Simulation summary

1. wurtzite BeSe (space group P63mc): DFT-r2SCAN B0 79 GPa; vs expt.: BeSe (F-43m): bulk modulus = 92.2 GPa
2. Ti3O (space group P-31c): r2SCAN+rVV10 B0 170 GPa
3. tetragonal BaTa10W12As4 (space group #123): r2SCAN+rVV10 B0 163 GPa
4. hexagonal CsGdO2 (space group #194): DFT-r2SCAN B0 82 GPa
5. rhombohedral Cu2GaAlO4 (space group #166): DFT-r2SCAN B0 181 GPa
6. tetragonal Sc7Ge3S4 (space group #139): DFT-r2SCAN B0 92 GPa
7. trigonal HfTi2C3 (space group #164): DFT-r2SCAN B0 253 GPa
8. ZrMoCo2Si2 (space group Pmn21): r2SCAN+rVV10 B0 225 GPa
9. orthorhombic LiFeVO4 (space group #62): r2SCAN+U B0 85 GPa
10. triclinic Be15In2Ge15N32 (space group #1): DFT-PBEsol B0 193 GPa
11. monoclinic ErY2CuO6 (space group #12): DFT-r2SCAN B0 154 GPa
12. HfTiRh2 (space group I4/mmm): DFT-r2SCAN B0 193 GPa
13. monoclinic RbLi11TaSb3S16 (space group #4): r2SCAN+rVV10 B0 27 GPa
14. Zr2Ni3Pd6Sn (space group P63/mmc): DFT-r2SCAN B0 183 GPa
15. Er8Os5Ag3 (space group Pm-3m): DFT-r2SCAN B0 121 GPa
16. monoclinic SrMnO4 (space group #14): r2SCAN+U B0 60 GPa
17. triclinic Rb4BeNb2Te8 (space group #2): r2SCAN+rVV10 B0 14 GPa
18. orthorhombic Rb2ZnSe2 (space group #72): r2SCAN+rVV10 B0 25 GPa
19. maricite-type AgMnVO4: r2SCAN+U+rVV10 B0 110 GPa
20. cubic Y2Zr2O7 (space group #227): r2SCAN+rVV10 B0 181 GPa
21. rhombohedral CaMg2Ni9 (space group #166): DFT-r2SCAN B0 137 GPa
22. tetragonal Hf5CuAu3 (space group #107): DFT-r2SCAN B0 142 GPa
23. tetragonal Li3VO4 (space group #121): DFT-PBEsol B0 68 GPa
24. orthorhombic LiInSiTe4 (space group #17): r2SCAN+rVV10 B0 24 GPa